Cu3TaTe4 (space group P3m1)
functional: r2SCAN+rVV10
shear elastic modulus: 15 GPa
elastic modulus (E): 40 GPa

rhombohedral AlOsRu6Ti6 (space group R-3), (21-30) slab
functional: r2SCAN
specific surface energy: 3.03 J m⁻²

cubic VInF3 (space group Pm-3m)
functional: HSE06
calculated band-gap energy: 2.23 eV

3R-tungsten disulphide
functional: r2SCAN+D4
magnetic moment: 0.00 Bohr magnetons per atom

orthorhombic RuBiS (space group Pbca), (010) slab
functional: r2SCAN
E_vac − E_VBM: 4.72 eV

orthorhombic MnLaSi (space group Pnma), (101) slab
functional: r2SCAN
specific surface energy: 0.92 J m⁻²

Tl4Al6SiO13 (space group I-4c2)
functional: r2SCAN
incompressibility: 43 GPa

monoclinic AlCoAcLaO6 (space group P21/m), (112) slab, no spin
functional: r2SCAN
specific surface energy: 1.60 J m⁻²

monoclinic TaScCaSrO6 (space group Pc)
functional: r2SCAN
incompressibility: 165 GPa

Mg2Pd5Te (space group Pbam), (010) surface
functional: r2SCAN
meta-GGA (r2SCAN) adsorption energy for *H: -0.66 eV
meta-GGA (r2SCAN) adsorption energy for *S: -1.74 eV
r²SCAN adsorption energy difference ΔE_H* − ΔE_S*: 1.07 eV

hexagonal Pb3LiSiSe4I3 (space group P63), As_{Se} center
functional: the study of a defect (r2SCAN, against HSE06's band edges, with one trapped carrier's self-interaction removed)
E_form (mid-gap Fermi level, growth conditions favoring the defect): 0.74 eV
photon energy at the acceptor emission maximum: 1.71 eV

Sc3Hf2Ge3 (space group P63/mcm), (0001) surface
functional: r2SCAN
remark: on the Hf side of (0001), next to Hf
E_a(CH4(g) dissociative adsorption, r2SCAN): 0.05 eV
dissociation barrier of adsorbed CH4 (r2SCAN): 0.38 eV
r2SCAN TS energy for CH4 dissociation relative to the gas-phase molecule and clean surface: 0.05 eV

tetragonal PdMg2Te2 (space group I-42d)
functional: HSE06
calculated band-gap energy: 0.60 eV

Cs6Rb8Si4Te3F24 (space group R-3m), (0001) surface
functional: HSE06, as a correction to r2SCAN
remark: from the mean of two faces 0.4 eV apart; about 0.3 eV more on a face of like energy
ionization energy of the lowest-energy surface (HSE06): 3.36 eV
electron affinity χ calculated with HSE06: 0.26 eV

trigonal Ta6Zr3C7 (space group P-31m)
functional: r2SCAN
ΔH_f: -0.80 eV/atom

monoclinic BiNa2KO4 (space group C2/m)
functional: r2SCAN+rVV10
density: 5.20 g/cm3
energy relative to the most stable decomposition products: 47 meV per atom
atomization energy per atom: 3.64 eV/atom